TPSS predicts that the (100) surface of Ga2AlSb3 (Imm2) (4.3 Å film) has an EA of 3.73 eV.